Computed values

Formula, Space group, Case, Theory, Result
Al2Se3, R3, "+2.25% biaxial strain in the (0001) plane, other dimensions held", GLLB-SC, hole mass (harmonic mean over directions) 1.601 m_e
InNiPdSn, "P3m1, #156", -, PBE, density of states within about 0.2 eV of the Fermi level 0.532 states/eV per atom; mean Fermi velocity 5.577 10⁵ m/s